DFT results

Compound, Symmetry, Case, Theory, Remark, Residual resistivity ρ0 [uOhm cm], Specific residual resistivity of the defects ρ0/c [μΩ cm per % of sites]
nickel monosilicide, Pnma, "random distribution of Cu on the Ni sublattice, Ni-site fraction 6%, overall site fraction 3.1/100, no phonons, direction-averaged", LDA + Kubo-Greenwood on PBEsol geometries, "the extrapolation to zero broadening is over 20% unsure; may be somewhat high, as the method gives the perfect crystal a resistivity too", 5.5, 1.8
TiSi2, Fddd, "randomly placed Sn atoms on Si sites, 2.9 per 100 lattice sites, or 4% of the Si sites, atoms at rest, averaged over directions", LDA + Kubo-Greenwood on PBEsol geometries, "the extrapolation to zero broadening is over 20% unsure; may be somewhat high, as the method gives the perfect crystal a resistivity too", 7.3, 2.6
NiAl, Pm-3m, "randomly placed Sb atoms on Al sites, 2.8 per 100 lattice sites, or 6% of the Al sites, atoms at rest, averaged over directions", LDA + Kubo-Greenwood on PBEsol geometries, -, 5.3, 1.9
scandium trialuminide, Pm-3m, "random distribution of Ag on the Al sublattice, Al-site fraction 4%, overall site fraction 2.9/100, no phonons, direction-averaged", LDA + Kubo-Greenwood on PBEsol geometries, -, 14.9, 5.2
ZrN, Fm-3m, "randomly placed Si atoms on Zr sites, 5.8 per 100 lattice sites, or 12% of the Zr sites, atoms at rest, averaged over directions", LDA + Kubo-Greenwood on PBEsol geometries, -, 67.2, 12
iridium, Fm-3m, "random distribution of Nb on the Ir sublattice, 5.8 defects per 100 lattice sites, static lattice, directionally averaged", r²SCAN + Kubo-Greenwood on PBEsol geometries, "spin-orbit coupling, which is left out, would probably raise it", 17.1, 3.0
cobalt disilicide, Fm-3m, "random distribution of Ni on the Co sublattice, Co-site fraction 75%, overall site fraction 25.1/100, no phonons, direction-averaged", LDA + Kubo-Greenwood on PBEsol geometries, the extrapolation to zero broadening is over 20% unsure; functionals differ widely on it, 5.7, 0.23
Mo, Im-3m, "randomly placed Zn atoms on Mo sites, 3.0 per 100 lattice sites, atoms at rest, averaged over directions", r²SCAN + Kubo-Greenwood on PBEsol geometries, -, 18.7, 6.2
Ta, Im-3m, "randomly placed I atoms on Ta sites, 6.0 per 100 lattice sites, atoms at rest, averaged over directions", r²SCAN + Kubo-Greenwood on PBEsol geometries, -, 45.3, 7.5
nickel disilicide, Fm-3m, "random distribution of F on the Si sublattice, Si-site fraction 18%, overall site fraction 12.1/100, no phonons, direction-averaged", r²SCAN + Kubo-Greenwood on PBEsol geometries, the lattice partly rebuilt itself on relaxing; not fully relaxed, 209, 17